unmodified copper (111), ordered monolayer of the carboxylic acid C9H18O2 (R-COOH → RCOO* + ½ H2, R = octyl), packing density 4.55 molecules/nm², 1 per supercell
functional: rev-vdW-DF2
remark: this kind of calculation missed its lab check
coating thickness t (highest atom of the surface before coating to highest atom of the monolayer, H ignored): 11.1 Å